{"compound": "monoclinic Rb2LaSbTe3S", "space_group": "Pm, monoclinic", "method": "HSE06", "computed minimum direct energy gap [eV]": 2.192}
{"compound": "trigonal SnSiO4", "space_group": "P312, trigonal", "system": "-3% biaxial strain in the (0001) plane", "method": "PBEsol0", "computed minimum direct energy gap [eV]": 4.267}